Compound & Space group & lab value & Method & G-modulus [GPa] & Young's modulus [GPa] \\
\hline
Co$_{3}$FeGe & Cmcm, orthorhombic & - & r2SCAN+rVV10 & 101 & 259 \\
SnHgBa & P6$_{3}$/mmc, hexagonal & - & r2SCAN+rVV10 & 26 & 63 \\
CeRbTe$_{2}$ & R$\bar{3}$m, rhombohedral & - & r2SCAN+rVV10 & 16 & 42 \\
Cu$_{3}$GeSe$_{4}$ & I$\bar{4}$2m, tetragonal & - & r2SCAN+rVV10 & 26 & 70 \\
V$_{2}$TiO$_{7}$ & Pa$\bar{3}$, cubic & - & r2SCAN+U & 38 & 96 \\
ScIn & P4/mmm & - & r2SCAN & 40 & 100 \\
Al$_{3}$CoO$_{6}$ & R3, rhombohedral & - & r2SCAN & 164 & 405 \\
Cu$_{2}$La$_{4}$O & C2/m, monoclinic & - & r2SCAN+rVV10 & 21 & 55 \\
zinc blende CdS & - & CdS (P63mc): Young's modulus = 42 GPa; CdS (hexagonal, P63mc): shear modulus = 15 GPa (293 K, polycrystal average from single-crystal data) & r2SCAN & 17 & 47 \\
Cd$_{2}$Tl$_{3}$Na$_{2}$Te$_{5}$ & C2/m, monoclinic & - & r2SCAN+rVV10 & 10 & 26 \\
CaSiO3 & C2/c & - & r2SCAN & 44 & 111 \\
Ni$_{3}$LiO$_{4}$ & C2/m, monoclinic & - & r2SCAN+U & 96 & 244 \\
ZrSe$_{5}$ & Cmcm, orthorhombic & - & r2SCAN+D4 & 13 & 34 \\
MnCu$_{4}$S$_{4}$ & I$\bar{4}$2m, tetragonal & - & r2SCAN & 33 & 88 \\
Ru$_{2}$O$_{5}$ & C2/c, monoclinic & - & r2SCAN & 97 & 245 \\
Sc2Mg2Co & I4/mmm & - & r2SCAN+rVV10 & 43 & 105 \\